First-principles data

tetragonal ErAgTe2 (P-421m, tetragonal) was studied in HSE06 (remark: 4f levels left out), where its theoretical band gap equals 1.41 eV.

magnesium metagermanate ilmenite was studied in a fit to the RPA's screening (on r²SCAN's bands), where its inverse screening radius equals 1.49 Å⁻¹.